crystal  case  method  average QTAIM atomic charge of Ho [e]  average QTAIM atomic charge of Hf [e]  average QTAIM atomic charge of O [e]
P21/c monoclinic phase of HfO$_{2}$ with Ho dopants at 12.5% of cation sites and charge-neutralizing O vacancies at 3.12% of sites  stress-free, one quasi-random Hf28Ho4O62 cell  r²SCAN+rVV10  2.20  2.71  -1.37